{"compound": "oxygen vacancy (V_O) in amorphous indium gallium zinc oxide with In:Ga:Zn = 2:3:1", "system": "E_F at CBM, ½O2 as reference state, 174-atom structure no. 2", "method": "DD-PBE0", "remark": "a learned potential made the glass; not checked against measurements; corrected for the glass's own relaxation", "defect formation energy at the lowest-energy site, q = +2 [eV]": 2.62}
{"compound": "HCOOH adsorbed on Mo(110) precovered with 2.7 N(CH3)2 per nm²", "system": "1.12 nm² cell", "method": "rev-vdW-DF2", "Bader charge on the adsorbate (net) [e]": -1.03, "adsorption-induced work function change [eV]": -0.16, "maximum harmonic vibrational wavenumber of the adsorbate [cm^-1]": 3486}
{"compound": "α-cristobalite SiO2(101) with a single-silanol density of 4.9 nm⁻²", "system": "gain peak (mostly the O-H stretch of hydrogen-bonded OH bonded to Si) in the infrared difference spectrum (after less before, reacting groups only, field normal to the surface, 20 cm-1 line width) of the step O-Hf(C5H5)(OH)2* + H2O → O-Hf(OH)3* + CpH (earlier: HfCp(NMe2)3 binds at O-H and loses NMe2 as HNMe2, then H2O replaces the grafted group's NMe2 with OH, releasing HNMe2 (twice)), supercell cross-section 1.6 nm²", "method": "r2SCAN+rVV10", "remark": "such values missed their lab check in r2SCAN+rVV10; the product may have lower forms", "harmonic frequency [cm^-1]": 3142}
{"compound": "bare monoclinic HfO2(001)", "system": "Cl atom (in Cl4Si2; bonded to Si; one of 4 alike) of reacted Si2Cl6 (split into Cl4Si2 (on O) and 2 × Cl (on Hf)), coverage 0.95 per nm²", "method": "PBEsol ΔSCF on r2SCAN+rVV10 geometries", "remark": "not checked against measurements; the surface is metastable, as it has a lower form; other products may be lower", "E_B(Cl 2p3/2) − E_B(Cl 2p3/2, Cl bonded to Si in Si2Cl6 gas) [eV]": -1.80}
{"compound": "near-interface Si dangling bond with three C back-bonds at SiO2/4H-SiC(1-100)", "system": "0.2 Å into the 4H-SiC from interface 1, total charge 0, reaction: Si• + HF → Si-F + H", "method": "RPBE", "remark": "one path at one site in one model; the released atom ends up bonded, not free; the products have a lower arrangement; not checked against measurements", "final-state energy relative to the isolated neutral dangling bond and gas-phase HF [eV]": 0.04}
{"compound": "4H-CSi", "space_group": "P63mc", "system": "(B_{Si}–F_{i}) defect complex, 4H polytype, charge -1, spin 1/2, on the quasi-cubic site of Si, about C1 symmetry, nucleus: F with 1 B at 1.39 Å, part of the defect, 1.9 Å from the atom with the most spin", "method": "DFT-HSE06", "remark": "this charge is never the stable one; in a test radical the isotropic part was over 25% off the all-electron value", "¹⁹F isotropic hyperfine interaction A_iso [MHz]": 1236, "axial component b of the fluorine-19 hyperfine interaction (A∥ = a_iso + 2b) [MHz]": 123}
{"compound": "zinc-blende GaP", "space_group": "F-43m", "system": "O on P's site next to interstitial H, charge +1, spin 1/2, about Cs symmetry, nucleus: Ga with 4 P at 2.36 Å, 3.74 Å from the atom with the most spin", "method": "DD-PBE0 on HSE06 geometries", "remark": "this charge is never the stable one", "atomic spin population (Voronoi partitioning) [electrons]": 0.019}
{"compound": "fivefold site of ScF3(100)", "system": "reaction Sc(NH2)* + F* + NH3(g) → Sc(NH2)2* + HF(g) at a top Sc atom (originally bonded to 5 F), 1.62 nm^2 surface supercell", "method": "rev-vdW-DF2//r2SCAN+rVV10", "remark": "not checked against measurements; includes a rearrangement of the surface", "ΔE_uptake of the ligand [eV]": 1.22}